the gas-phase ligand exchange MoOCl4 + GeH4 → MoH(O)Cl3 + GeH3Cl; ωB97X-D3(BJ); length of the new germanium–chlorine bond in the second reaction product 2.15 Å; MBO of the newly formed Ge–Cl bond in product 2 1.01; partial atomic charge of germanium in the second product (Hirshfeld method) 0.33 e
the transition state of the gas-phase protolysis GeCl3F + HF → GeCl2F2 + HCl, singlet path; ωB97X-D3(BJ); r_Ge–Cl (breaking bond) 2.45 Å; Mayer bond order of the scissile germanium–chlorine bond 0.61; r_H–F (breaking bond) 1.12 Å; Mayer bond order of the scissile hydrogen–fluorine bond 0.50; d(Ge–F) of the forming bond 1.93 Å; forming-bond Ge-F Mayer BO 0.54